Calculated properties

| Formula | Symmetry | Case | Functional | Quadrupole coupling constant CQ(²⁷Al) [MHz] | net spin within the atom's Voronoi cell [electrons] |
|---|---|---|---|---|---|
| aluminum nitride (AlN) | - | C-Zn pair (C(N)–Zn(Al)), charge -1, spin 1/2, about C3v symmetry, nucleus: Al with 3 N at 1.89 to 1.92 Å and 1 C at 1.91 Å, 1.91 Å from the atom with the most spin, mean of 3 alike | r2SCAN on HSE06 geometries | -7.96 | 0.007 |
| alpha-Al2O3 | R-3c | Zn on Al's site next to a vacancy of Al, charge -2, spin 1, about C1 symmetry, nucleus: Al with 6 O at 1.80 to 2.06 Å, 1.87 Å from the atom with the most spin | DD-PBE0 on HSE06 geometries | 2.09 | -0.005 |